DFT results

- amorphous In-Ga-Zn oxide (In:Ga:Zn = 5:1:6), O atom (bonded to 1 In, 1 Ga and 1 Zn; 3.81 Å from the defect) at an O vacancy holding one H (charge -1; as H on metal; the missing O was bonded to 1 In, 1 Ga and 1 Zn; nearest metals Ga at 1.6 Å, In at 2.2 Å, Zn at 2.9 Å, In at 3.3 Å and In at 3.5 Å): LAK on r²SCAN geometries (remark: such values missed their lab check; a learned potential made the glass; it may ionize in a larger cell; metals trap two of the electrons, and in HSE06 such forms are almost never as stable as charge +1) nuclear quadrupole coupling constant C_Q of ¹⁷O -4.33 MHz
- amorphous InGaZnO_x (In/Ga/Zn molar ratio 1/2/1), O atom (bonded to 3 In and 1 Ga at 1.98 to 2.23 Å), quenched, defect-free, sample ID 4: LAK on r²SCAN geometries (remark: such values missed their lab check; a learned potential made the glass) nuclear quadrupole coupling constant C_Q of ¹⁷O 1.67 MHz
- low-density a-InGaZnO4 (ρ = 5.53 g/cm³), O atom (bonded to 1 In, 1 Ga and 2 Zn at 1.80 to 2.29 Å), quenched, defect-free, sample ID 1: HSE06 on r²SCAN geometries (remark: such values missed their lab check; a learned potential made the glass; the sign means little, as η is near 1) nuclear quadrupole coupling constant C_Q of ¹⁷O 2.43 MHz
- amorphous InGaZnO_x (In/Ga/Zn molar ratio 1/1/4), O atom (bonded to 1 In and 3 Zn; 2.28 Å from the defect) at interstitial H (charge +1; as a hydroxyl; nearest metals In at 2.5 Å, Zn at 2.5 Å, Zn at 2.5 Å, Zn at 2.7 Å and In at 2.8 Å): DFT (r2SCAN) (remark: such values missed their lab check; a learned potential made the glass; includes a lasting rearrangement of the glass) nuclear quadrupole coupling constant C_Q of ¹⁷O 3.28 MHz, asymmetry parameter of the nuclear quadrupole interaction 0.42
- amorphous InGaZnO_x (In/Ga/Zn molar ratio 3/1/2), O atom (bonded to 3 In; 3.87 Å from the defect) at an O vacancy (charge +2; the missing O was bonded to 3 In and 1 Zn; nearest metals In at 2.4 Å, In at 2.4 Å, In at 2.4 Å, Zn at 2.9 Å and In at 3.2 Å): DFT (r2SCAN) (remark: such values missed their lab check; a learned potential made the glass) nuclear quadrupole coupling constant C_Q of ¹⁷O 4.02 MHz, asymmetry parameter of the nuclear quadrupole interaction 0.86
- amorphous InGaZnO_x (In/Ga/Zn molar ratio 2/1/1), O atom (bonded to 2 In and 1 Zn at 1.92 to 2.13 Å), quenched, defect-free, sample ID 2: LAK on r²SCAN geometries (remark: such values missed their lab check; a learned potential made the glass) nuclear quadrupole coupling constant C_Q of ¹⁷O 5.91 MHz
- amorphous-phase In2O3, O atom (bonded to 4 In; to 3 In without the defect; 3.45 Å from the defect) at interstitial H (charge -1; as a hydroxyl; nearest metals In at 2.6 Å, In at 2.7 Å, In at 2.7 Å, In at 3.2 Å and In at 3.2 Å): LAK on r²SCAN geometries (remark: such values missed their lab check; a learned potential made the glass; it may ionize in a larger cell; metals trap two of the electrons, and in HSE06 such forms are almost never as stable as charge +1; includes a lasting rearrangement of the glass) nuclear quadrupole coupling constant C_Q of ¹⁷O 4.70 MHz
- amorphous In-Ga-Zn oxide (In:Ga:Zn = 3:1:1), O atom (bonded to 1 In, 1 Ga and 1 Zn at 1.83 to 2.10 Å), defect-free, quenched sample 1: HSE06 on r²SCAN geometries (remark: such values missed their lab check; a learned potential made the glass) nuclear quadrupole coupling constant C_Q of ¹⁷O 4.47 MHz
- a-Ga-Zn-O (cation ratio Ga:Zn = 1:1), O atom (bonded to 2 Ga and 1 Zn; 3.96 Å from the defect) at an O vacancy (charge 0; the missing O was bonded to 3 Ga; nearest metals Ga at 1.5 Å, Ga at 1.7 Å, Ga at 2.7 Å, Zn at 3.1 Å and Zn at 3.2 Å): LAK on r²SCAN geometries (remark: such values missed their lab check; a learned potential made the glass) nuclear quadrupole coupling constant C_Q of ¹⁷O 4.66 MHz
- amorphous InGaZnO_x (In/Ga/Zn molar ratio 4/2/3), O atom (bonded to 1 In and 2 Ga at 1.84 to 2.10 Å), quenched, defect-free, sample ID 5: r²SCAN with semicore states (remark: such values missed their lab check; a learned potential made the glass) nuclear quadrupole coupling constant C_Q of ¹⁷O 4.93 MHz
- amorphous-phase Ga2O3, O atom (bonded to 3 Ga; 3.30 Å from the defect) at an O vacancy (charge 0; the missing O was bonded to 3 Ga; nearest metals Ga at 1.3 Å, Ga at 1.7 Å, Ga at 3.0 Å, Ga at 3.2 Å and Ga at 3.3 Å): HSE06 on r²SCAN geometries (remark: such values missed their lab check; a learned potential made the glass; includes a lasting rearrangement of the glass) nuclear quadrupole coupling constant C_Q of ¹⁷O 5.09 MHz
- amorphous In-Ga-Zn oxide (In:Ga:Zn = 1:1:2), O atom (bonded to 1 In, 1 Ga and 2 Zn; 2.49 Å from the defect) at interstitial H (charge -1; as a hydroxyl; nearest metals Zn at 2.3 Å, Zn at 2.4 Å, In at 2.5 Å, Ga at 2.6 Å and Ga at 2.8 Å): DFT (r2SCAN) (remark: such values missed their lab check; a learned potential made the glass; it may ionize in a larger cell; metals trap two of the electrons, and in HSE06 such forms are almost never as stable as charge +1) nuclear quadrupole coupling constant C_Q of ¹⁷O 2.65 MHz, asymmetry parameter of the nuclear quadrupole interaction 0.56
- a-In-Zn-O (cation ratio In:Zn = 1:3), O atom (bonded to 2 In and 2 Zn; 3.91 Å from the defect) at interstitial H (charge +1; as a hydroxyl; nearest metals Zn at 2.4 Å, Zn at 2.5 Å, Zn at 2.6 Å, In at 2.7 Å and Zn at 2.8 Å): DFT (r2SCAN) (remark: such values missed their lab check; a learned potential made the glass; includes a lasting rearrangement of the glass) nuclear quadrupole coupling constant C_Q of ¹⁷O -1.95 MHz, asymmetry parameter of the nuclear quadrupole interaction 0.80
- amorphous Ga-Zn oxide (Ga:Zn = 5:1), O atom (bonded to 2 Ga and 1 Zn at 1.82 to 2.09 Å), defect-free, quenched sample 2: LAK on r²SCAN geometries (remark: such values missed their lab check; a learned potential made the glass) nuclear quadrupole coupling constant C_Q of ¹⁷O 5.43 MHz
- a-In-Ga-O (cation ratio In:Ga = 3:1), O atom (bonded to 4 In; 2.48 Å from the defect) at an O vacancy (charge +2; the missing O was bonded to 4 In; nearest metals In at 2.0 Å, In at 2.2 Å, In at 2.3 Å, In at 3.0 Å and Ga at 3.2 Å): HSE06 on r²SCAN geometries (remark: such values missed their lab check; a learned potential made the glass) nuclear quadrupole coupling constant C_Q of ¹⁷O -3.02 MHz